Ba$_2$UNiO$_6$ (No. 225); LDA+U; net magnetic moment μ 0.20 Bohr magnetons per atom